| Compound | System | Functional | Remark | Result |
|---|---|---|---|---|
| amorphous-phase MgAl2O4 | one He atom | r2SCAN+rVV10 | not checked against measurements; a learned potential made the glass | solution energy at the lowest site (from the free gas, negative if bound, median over 5 cells) 0.18 eV; solution energy at the lowest site with zero-point energy (from the free gas, negative if bound, median over 5 cells) 0.23 eV |
| gaseous PH2I | name: iodophosphine | binary-encounter-Bethe (BEB) theory on G0W0 levels//ωB97X-D3(BJ) | not checked against measurements | total electron-impact ionization cross section at 10 eV 0.122 Å²; total electron-impact ionization cross section at 12 eV 1.10 Å²; total electron-impact ionization cross section at 15 eV 2.93 Å²; total electron-impact ionization cross section at 20 eV 5.56 Å²; total electron-impact ionization cross section at 30 eV 8.65 Å²; total electron-impact ionization cross section at 50 eV 10.3 Å² |
| clean Si(100)-p(2×2) surface with asymmetric dimers | surface Si atom (bonded to 2 Si, and to O of the adsorbate; 0.3 Å below the adsorbate-free surface's top heavy atom; one of 2 alike) beside reacted RuO4 (inserted into a surface Si-Si bond), coverage 0.85 per nm² | r2SCAN on r2SCAN+rVV10 geometries | other products may be lower | Bader charge of Si (ground state) 0.96 e; Bader charge of Si (with the core hole, counting its charge) 0.17 e |
| Al2O3 | knocked-on aluminum atom, corundum structure, bonded to 6 O, 190-atom cell at 0 K, kicked along [0.22 -0.47 0.25 1], 41° from pointing at a bonded neighbour, on a line that passes 0.7 Å from the Al atom 2.6 Å ahead | r2SCAN molecular dynamics | - | greatest kinetic energy of any other atom (after a recoil of 29.7 eV) 12.1 eV; greatest kinetic energy of any other atom (after a recoil of 35.7 eV) 16.0 eV; greatest kinetic energy of any other atom (after a recoil of 39.1 eV) 18.1 eV; greatest kinetic energy of any other atom (after a recoil of 42.8 eV) 20.4 eV |
| the transition state of the gas-phase ligand exchange MoO2I2 + TiCl4 → MoO2ClI + TiCl3I | singlet path, step 2 of 2 | ωB97X-D3(BJ) | - | Ti-I distance (bond that the reaction forms) 2.55 Å; Ti-I Mayer bond order (bond that the reaction forms) 1.10 |
| AlN(0001) with 0.75 ML OH and 0.25 ML H2O together capping every top Al atom | surface O atom (bonded to H and Al; accepting an H bond from O, donating an H bond to O; level with the adsorbate-free surface's top heavy atom) beside intact adsorbed H2O, coverage 1.00 per nm² | PBEsol ΔSCF on r2SCAN+rVV10 geometries | its lab check passed, but had no case like this; the slab has an unscreened polarization field; the surface is metastable, as it has a lower form; the slab's own field lowers the top's lines by roughly 0.55 eV against the substrate's | core-level O 1s binding energy (from the vacuum level of the adsorbate-free surface, calibrated to one measured line) 536.46 eV |
| W diffusion along the Σ3 (110) twist grain boundary in bcc Mo | - | DFT (PBEsol) | the same calculation in r2SCAN missed its lab check | migration barrier of the pair of substitutional W and a vacancy on Mo sites (along [1-12]) 1.23 eV; migration barrier of the pair of substitutional W and a vacancy on Mo sites (along [1-1-1]) 1.09 eV |
| InMe3 adsorbed on β-Si3N4(0001) with 6.0 Cl and 6.0 NH per nm² | coverage 0.67 per nm², intact | RPBE-D3//r2SCAN+rVV10 | not checked against measurements; at best metastable, as a reacted form is lower in r2SCAN+rVV10 | adsorption energy (negative if bound) -0.44 eV |
| amorphous HfO2 with 6.7 F per nm² | Cl atom (in Cl3Si; bonded to Si; one of 3 alike) of reacted SiCl4 (split into Cl3Si (on O) and Cl (on Hf)), coverage 0.84 per nm² | PBEsol ΔSCF on r2SCAN+rVV10 geometries | not checked against measurements; one small patch, and a learned potential made the glass; the surface is metastable, as it has a lower form; other products may be lower | core-level Cl 2p3/2 binding-energy shift (relative to Cl bonded to Si in gaseous SiCl4) -1.09 eV |
| hydroxylated β-Ga2O3(010), with 5.8 terminal OH and 5.8 bridging OH per nm² | C atom (in C2H6GaO; bonded to 3 H and Ga) of the adsorbed product of the step O-GaMe2* + N2O → O-GaMe(OMe)* + N2 (earlier: GaMe3 binds at O-H and loses Me as CH4), coverage 0.73 per nm² | r2SCAN ΔSCF on r2SCAN+rVV10 geometries | not checked against measurements; the product may have lower forms | core-level C 1s binding-energy shift (relative to C bonded to 3 H and Ga in gaseous GaMe3) 0.10 eV; initial-state part of the C 1s shift (relative to C bonded to 3 H and Ga in gaseous GaMe3) 1.07 eV; final-state (screening) part of the C 1s shift (relative to C bonded to 3 H and Ga in gaseous GaMe3) -0.97 eV |
| regular Si-O bond near the interface of SiO2 on Si(001) | 0.5 Å into the Si from interface 1, total charge 0, reaction: Si-O + H2O → Si-OH + H-O | r2SCAN + harmonic transition-state theory | one path at one site in one model; only H's modes are counted, with one too many at the saddle; no tunnelling; not checked against measurements | kinetic isotope effect on the forward rate, hydrogen over deuterium (at 125 °C) 2.0; kinetic isotope effect on the forward rate, hydrogen over deuterium (at 400 °C) 1.5; kinetic isotope effect on the reverse rate, hydrogen over deuterium (at 125 °C) 1.9; kinetic isotope effect on the reverse rate, hydrogen over deuterium (at 400 °C) 1.5 |
| bare (110) face of RuAl | C atom (in C14H17Ru; bonded to H, 2 C and Ru, and to Ru of the surface) of reacted Ru(EtCp)2 (split into C14H17Ru (on Al and Ru) and H (on Ru)), coverage 1.00 per nm² | r2SCAN ΔSCF on r2SCAN+rVV10 geometries | not checked against measurements; other products may be lower | core-level C 1s binding-energy shift (relative to C bonded to H, 2 C and Ru in gaseous Ru(EtCp)2, the lower in binding energy of 2 such, after adding the adsorbate-free surface's work function) -0.61 eV; initial-state part of the C 1s shift (relative to C bonded to H, 2 C and Ru in gaseous Ru(EtCp)2, the lower in binding energy of 2 such, after adding the adsorbate-free surface's work function) 1.91 eV; final-state (screening) part of the C 1s shift (relative to C bonded to H, 2 C and Ru in gaseous Ru(EtCp)2, the lower in binding energy of 2 such, after adding the adsorbate-free surface's work function) -2.52 eV |
| amorphous La2Si2O7 | reaction La-O + CH3OH → La-OCH3 + H-O of one molecule with one La-O bond, at one 2.74 Å bond picked as typical, with the attacked La bonded to 7 O, and the leaving O to 4 La at angles of 94°, 105° and 133° to the bond | PBE0-D3(BJ) on r2SCAN+rVV10 geometries | barely checked against measurements; a learned potential made the glass; other bonds change too; probably about 0.2 eV too low, to judge by coupled cluster on molecules; the search is unsure in glasses with a metal | transition-state energy (relative to the free gas and the empty glass) 1.51 eV; activation barrier (from the molecule's lowest state beside the bond) 0.13 eV |
| amorphous SiO2 with 4.1 × 10¹⁴ OH groups/cm² | reaction O-H* + O-Ta(NtBu)(NMe2)2* → (O)2Ta(NtBu)(NMe2)* + HNMe2 (later ligand exchange; following O-H* + Ta(NtBu)(NMe2)3 → O-Ta(NtBu)(NMe2)2* + HNMe2; the grafted Ta is bonded to one O of the surface), 1.45 nm² cell | r2SCAN+rVV10 | one patch of a glass that a learned potential made | H-N distance at the transition state (a bond that the reaction forms) 1.13 Å; Ta-O distance at the transition state (a bond that the reaction forms) 3.25 Å; O-H distance at the transition state (a bond that the reaction breaks) 1.38 Å; Ta-N distance at the transition state (a bond that the reaction breaks) 2.14 Å |
| pre-reactive complex in the gas-phase reaction of NbBr5 with HN(CH3)2 forming Nb(N(CH3)2)Br4 and HBr | singlet | ωB97X-D3(BJ) | - | Nb-Br distance (bond that the reaction breaks) 2.49 Å; Nb-Br Mayer bond order (bond that the reaction breaks) 1.12; H-N distance (bond that the reaction breaks) 1.02 Å; H-N Mayer bond order (bond that the reaction breaks) 0.93; Nb-N distance (bond that the reaction forms) 2.40 Å; Nb-N Mayer bond order (bond that the reaction forms) 0.40 |
| (10-14) surface of MgCl2 | ligand transfer Cl* + SiI(CH3)3 → I* + SiCl(CH3)3, which hands I to a top Mg atom (originally bonded to 5 Cl), 1.56 nm² cell | rev-vdW-DF2//r2SCAN+rVV10 | not checked against measurements | adsorption energy before reaction (negative if bound) -0.57 eV; reaction energy (from the separated reactants to the separated products) 0.02 eV; reaction energy (from the separated reactants to the adsorbed products, before desorption) 0.04 eV |